DFT results

## monoclinic Ag2HgSe3SnTe (space group Cm)
r2SCAN+rVV10 results
nearest neighbours (Sn–Se): 2.55 Å
nearest neighbours (Ag–Se): 2.60 Å
nearest neighbours (Hg–Se): 2.70 Å
nearest neighbours (Hg–Te): 2.77 Å

## Ba2MgMoO6 (space group Fm-3m)
r²SCAN results
nearest neighbours (Mo–O): 1.93 Å
nearest neighbours (Mg–O): 2.12 Å
nearest neighbours (Ba–O): 2.86 Å

## orthorhombic BaNiSr3 (space group Pmn21)
r2SCAN+rVV10 results
nearest neighbours (Ba–Ni): 2.93 Å
nearest neighbours (Sr–Ni): 2.93 Å

## triclinic C10H12Cl2CuN4O2 (space group P-1)
r2SCAN+rVV10 results
nearest neighbours (O–H): 0.98 Å
nearest neighbours (C–H): 1.08 Å
nearest neighbours (N–N): 1.26 Å
nearest neighbours (C–N): 1.33 Å
nearest neighbours (Cu–O): 1.95 Å
nearest neighbours (H–Cl): 2.15 Å

## YRu4P12 (space group Im-3)
r²SCAN results
nearest neighbours (P–P): 2.30 Å
nearest neighbours (Ru–P): 2.35 Å
nearest neighbours (Y–P): 3.10 Å

## orthorhombic BrSY (space group Pmmn)
r2SCAN+rVV10 results
nearest neighbours (Y–S): 2.71 Å
nearest neighbours (Y–Br): 2.81 Å

## NbAs2 (space group C2/m)
r²SCAN results
nearest neighbours (As–As): 2.45 Å
nearest neighbours (Nb–As): 2.67 Å

## orthorhombic Sc2Te (space group Pnma)
r²SCAN results
nearest neighbours (Sc–Te): 2.86 Å